First-principles data

Crystal, Space group, Case, Method, Computed bandgap energy [eV]
InHf5, "P4/mmm, No. 123", lattice parameters set to Nb5In values, HSE06, 0.00